Calculated properties

Q: What does rigid-ion Morse (force field) give for the (110) surface of Mg3Zn2O5 (space group I4/mmm) (6.4 Å film)?
A: The surface energy is 1.06 J/m2.

Q: What does PET-OMat-S (machine-learned potential) give for the (101̄0) Na₂Pt surface (space group P6₃/mmc) (16.9 Å thick film)?
A: The surface energy is 0.52 J/m2.

Q: What does GGA-PBE give for the (001) surface of rock-salt MnO (space group Fm-3m) (6.7 Å film) (remark: not the ground state)?
A: The surface energy is 0.51 J/m2.

Q: What does PET-MAD-S 1.6 (machine-learned potential) give for the (101) PtPb₄ surface (space group P4/nbm) (4.4 Å thick film)?
A: The surface energy is 0.41 J/m2.